Simulation summary

PBEsol+DMFT run on Al4AgNi3 (110) [P4/mmm, tetragonal], film thickness 4.1 Å finished: maximum dynamically screened moment of a d shell in the paramagnetic state = 0.064 Bohr magnetons, largest instantaneous d-shell magnetic moment = 0.951 Bohr magnetons, quasiparticle mass enhancement = 1.166